Task: estimate the GGA-PBEsol result for Na4C4PN3 (space group Fmm2).
Answer: calculated band gap 3.09 eV